{"compound": "MoSSe", "space_group": "Cm", "system": "(100) biaxial strain, ε = +0.5%", "method": "GFN1-xTB (tight binding)", "remark": "doubtful: it relaxed to a cell whose proportions differ from the given one's by over 8%", "hole mass (harmonic mean over directions) [m_e]": 1.256, "energy relative to the unstrained cell [meV/atom]": 0.500, "mean in-plane stress, positive in tension [GPa]": 0.835}
{"compound": "α-silicon nitride", "method": "mBJ", "remark": "doubtful", "hole mass (harmonic mean over directions) [m_e]": 1.488}
{"compound": "Al3LuN4", "space_group": "P3m1", "method": "PBE", "hole mass (harmonic mean over directions) [m_e]": 0.977}
{"compound": "zinc blende ZnS", "space_group": "F-43m", "system": "+0.8% uniaxial strain parallel to [001]", "method": "SCAN", "hole mass (harmonic mean over directions) [m_e]": 0.392, "observed": "unstrained ZnS (zincblende, F-43m): hole mass 0.59 m_e (300 K)"}
{"compound": "ZrHf3O8", "space_group": "Immm", "method": "LAK", "hole mass (harmonic mean over directions) [m_e]": 1.952}
{"compound": "Mo2Se3Te", "space_group": "P3m1", "system": "(0001) biaxial strain, ε = +1.6%", "method": "PBEsol", "hole mass (harmonic mean over directions) [m_e]": 1.050}
{"compound": "Ge5P6Si", "space_group": "Cm", "system": "+2.4% uniaxial strain parallel to [100]", "method": "PBE+D3(BJ)", "hole mass (harmonic mean over directions) [m_e]": 0.303, "energy relative to the unstrained cell [meV/atom]": 1.035, "uniaxial stress, positive in tension [GPa]": 0.752}
{"compound": "S5Te3W4", "space_group": "Pm", "system": "external pressure of 3 GPa", "method": "LDA", "hole mass (harmonic mean over directions) [m_e]": 1.182}
{"compound": "HfSnO4", "space_group": "I41md", "system": "at 15 GPa", "method": "r²SCAN", "hole mass (harmonic mean over directions) [m_e]": 1.651}
{"compound": "AlGaInP3", "space_group": "C222_1", "method": "PBEsol", "hole mass (harmonic mean over directions) [m_e]": 0.237, "shear modulus (Hill average) [GPa]": 41.95, "Young's modulus (Hill average) [GPa]": 106.9, "highest zone-centre vibration of the computed cell [cm⁻¹]": 418.0, "energy relative to the Imm2 order [meV/atom]": 0.555}
{"compound": "F6LuY", "space_group": "P2/m", "method": "optB88-vdW", "remark": "doubtful", "hole mass (harmonic mean over directions) [m_e]": 2.946}
{"compound": "Au2BrF", "space_group": "I4_1md", "method": "PBE+D3(BJ)", "hole mass (harmonic mean over directions) [m_e]": 0.509, "shear modulus (Hill average) [GPa]": 5.35, "Young's modulus (Hill average) [GPa]": 14.95, "elastic constant C11 [GPa]": 30.34, "elastic constant C12 [GPa]": 12.74}
{"compound": "AlIn3N6Sc2", "space_group": "C2/m", "method": "r²SCAN", "hole mass (harmonic mean over directions) [m_e]": 0.495}
{"compound": "CdS3Zn2", "space_group": "P3m1", "system": "-2.4% uniaxial strain parallel to [1-100]", "method": "revPBE+D3(BJ)", "hole mass (harmonic mean over directions) [m_e]": 0.535}
{"compound": "AlLa2NiO6", "space_group": "C2/m", "method": "PBE", "remark": "doubtful: the gap is so narrow that the bands may be inverted", "hole mass (harmonic mean over directions) [m_e]": 2.312}
{"compound": "CaHf2O6Sr", "space_group": "Fm-3m", "method": "rSCAN", "remark": "doubtful", "hole mass (harmonic mean over directions) [m_e]": 1.266}
{"compound": "BaO6PbSn2", "space_group": "P4/mmm", "system": "+0.5% uniaxial strain parallel to [001]", "method": "PBE", "remark": "doubtful", "hole mass (harmonic mean over directions) [m_e]": 1.482}
{"compound": "GeO8Sn3", "space_group": "C2/m", "method": "PBEsol", "hole mass (harmonic mean over directions) [m_e]": 1.477}
{"compound": "Al3Sb2As", "space_group": "P3m1", "method": "r²SCAN", "hole mass (harmonic mean over directions) [m_e]": 0.210}
{"compound": "Ge2N3O4Sc3", "space_group": "I-4m2", "method": "SCAN", "hole mass (harmonic mean over directions) [m_e]": 1.134}
{"compound": "cadmium iodide", "system": "two-dimensional structure, ε_biax = -1% in plane", "method": "WC", "remark": "doubtful", "hole mass (harmonic mean over directions) [m_e]": 0.716}
{"compound": "K2Li8NbO10Ta", "space_group": "P1", "system": "(010) biaxial strain, ε = +0.8%", "method": "r²SCAN", "hole mass (harmonic mean over directions) [m_e]": 2.241}
{"compound": "CsNaSe", "space_group": "F-43m", "method": "r²SCAN", "remark": "doubtful", "hole mass (harmonic mean over directions) [m_e]": 2.362}
{"compound": "CdMgSSe", "space_group": "P3m1", "system": "+1.5% uniaxial strain along [1-100], other dimensions held", "method": "PBE", "hole mass (harmonic mean over directions) [m_e]": 0.411, "energy relative to the unstrained cell [meV/atom]": 1.118, "uniaxial stress, positive in tension [GPa]": 1.081}
{"compound": "ceria (CeO2)", "space_group": "Fm-3m", "system": "(111) biaxial strain, ε = -1%", "method": "MS2", "remark": "doubtful", "hole mass (harmonic mean over directions) [m_e]": 1.354}
{"compound": "GaAlN2", "space_group": "P3m1", "system": "-1% biaxial strain in the (0001) plane", "method": "PBEsol", "hole mass (harmonic mean over directions) [m_e]": 0.602}
{"compound": "PbZnSe2", "space_group": "P-6m2", "method": "PBEsol", "remark": "doubtful: the gap is so narrow that the bands may be inverted", "hole mass (harmonic mean over directions) [m_e]": 0.988}
{"compound": "rhombohedral BiFeO3", "space_group": "R3c", "method": "PBEsol+U", "remark": "doubtful", "hole mass (harmonic mean over directions) [m_e]": 1.518}
{"compound": "HfS8TiZr2", "space_group": "P-42m", "method": "PBE", "remark": "doubtful", "hole mass (harmonic mean over directions) [m_e]": 0.797}
{"compound": "GeO4Si", "space_group": "Ima2", "system": "external pressure of 3 GPa", "method": "r²SCAN", "remark": "doubtful", "hole mass (harmonic mean over directions) [m_e]": 2.005}
{"compound": "AlCu4In3O8", "space_group": "C2/m", "system": "(001) biaxial strain, ε = -1.5%", "method": "PBEsol", "remark": "doubtful", "hole mass (harmonic mean over directions) [m_e]": 3.048}
{"compound": "vanadyl arsenate", "space_group": "P-1", "method": "vdW-DF2", "remark": "doubtful", "hole mass (harmonic mean over directions) [m_e]": 7.274}